Calculated properties

formula	space group	method	remark	net magnetization [Bohr magnetons per atom]
tetragonal Al₂AsP	P-4m2	r2SCAN+rVV10	-	0.00
orthorhombic Zn₄TeSe₃	Pmm2	HSE06+D3	-	0.00
tetragonal Rh₅Fe₁₁	P4/mmm	r2SCAN	-	2.35
tetragonal ZnBaSbF	P4/nmm	r2SCAN	-	0.00
Hf2CdN	P63/mmc	r2SCAN	-	0.00
PrPO4	I41/amd	r2SCAN	4f moments left out	0.00
Na2TiBr6	R-3	HSE06+D3	-	0.00
monoclinic FeCaF₅	P2₁/c	r2SCAN+U	-	0.00